HSE06 predicts that SrMgSe2 [P4/mmm] (remark: doubtful: it includes the strain energy of another functional's geometry) has an energy of mixing from MgSe and SrSe in the Fm-3m structure of 173.1 meV/atom.